Calculated properties

| crystal | symmetry | system | functional | remark | result |
|---|---|---|---|---|---|
| 4H-SiC | P63mc | C on Si's site next to F on C's site, on the hexagonal site of Si and the quasi-cubic site of C, net spin 0 μB at charge +3 and 1 μB at charge +2, in a metastable form at charge +3 | HSE06 | such values missed their lab check | spectral width of the emission at T = 0 K (e⁻ capture, initial q = +3) 0.39 eV |
| hexagonal La2O3 | P-3m1 | tin at the lanthanum position (Sn_{La}), spin-polarized, total moment 1 μB at charge state 0 and 0 μB at charge state -1 | r2SCAN | one charge is never the lowest (negative U); such values missed their lab check | spectral width of the emission at T = 0 K (e⁻ capture, initial q = 0) 0.51 eV |
| monoclinic HfO2 | P21/c | N on O's site next to Ta on Hf's site, on the O site with 4 Hf neighbours at a mean 2.20 Å, net spin 0 μB at charge 0 and 1 μB at charge -1 | DD-r2SCAN | the host also self-traps holes; such values missed their lab check | emission FWHM at 0 K for hole capture in charge state -1 0.54 eV |
| diamond cubic Si | Fd-3m | Zn on Si's site next to Zn on Si's site, net spin 1 μB at charge -1 and 0 μB at charge -2 | HSE06 | such values missed their lab check | spectral width of the emission at T = 0 K (e⁻ capture, initial q = -1) 0.09 eV; emission FWHM at 0 K for hole capture in charge state -2 0.06 eV |
| GaAs | - | interstitial gold (Au_{i}), spin-polarized, total moment 1 μB at charge state 0 and 0 μB at charge state -1, not the lowest-energy structure but a metastable one at charge state -1 | DD-r2SCAN | one charge is never the lowest (negative U); such values missed their lab check | emission FWHM at 0 K for hole capture in charge state -1 0.13 eV |
| AlN | - | arsenic at the nitrogen position (As_{N}), spin-polarized, total moment 2 μB at charge state +2 and 1 μB at charge state +1 | DD-r2SCAN | the spin is unsure; such values missed their lab check | spectral width of the emission at T = 0 K (e⁻ capture, initial q = +2) 0.51 eV |